Simulation summary

Calculations on LaSiO (space group Cmcm) with Meep, on r²SCAN yield a contrast of the mask's dense lines of 97.2 % and a mask's difference in best focus between two pitches of 6.1 nm.

With Meep, on r²SCAN, we obtain for RuOs3 (space group P63/mmc) a contrast of the mask's dense lines of 90.5 % and a mask's difference in best focus between two pitches of 13.4 nm.

Calculations on LuHf3Pt4Sn4 (space group P-43m) with Meep, on r²SCAN yield a contrast of the mask's dense lines of 93.8 % and a mask's difference in best focus between two pitches of 6.5 nm.

Calculations on MgRhBi (space group Ima2) with Meep, on r²SCAN+rVV10 yield a contrast of the mask's dense lines of 93.7 % and a mask's difference in best focus between two pitches of 9.5 nm.

With Meep, on r²SCAN, we obtain for Bi4Nb20O13 (space group P4/mmm) a contrast of the mask's dense lines of 93.5 % and a mask's difference in best focus between two pitches of 8.5 nm.

With Meep, on r²SCAN, we obtain for Sc2TaCo3 (space group Cmmm) a contrast of the mask's dense lines of 92.0 % and a mask's difference in best focus between two pitches of 11.6 nm.

Calculations on NbCuSi (space group Pnma) with Meep, on r²SCAN yield a contrast of the mask's dense lines of 94.1 % and a mask's difference in best focus between two pitches of 5.9 nm.

Calculations on YTh2Sn2S3 (space group I4/mmm) with Meep, on r²SCAN+rVV10 yield a contrast of the mask's dense lines of 96.3 % and a mask's difference in best focus between two pitches of 5.9 nm.